DFT results

a search for surface states (r2SCAN) predicts that ZnAl2GeN4 (#121) (remark: may differ on a face or cut of like energy) has a computed reach of empty surface states into the gap of 0.37 eV, a computed reach of filled surface states into the gap of 0.57 eV and a computed part of the gap that surface states fill of 0.94 eV.

r2SCAN+rVV10 gives the (010) surface of Na2SnBi (Pbcm) a work function of 2.4 eV.

G0W0@r2SCAN predicts that clinopyroxene zinc metasilicate (#15) has a computed band gap by G0W0 of 6.63 eV.

r2SCAN gives LaMgSn2 (I-42m) a density of 6.05 g/cm³, an energy above competing phases of 11 meV/atom, a cohesive energy of 3.67 eV/atom and a states at Fermi level of 0.16 per eV per atom.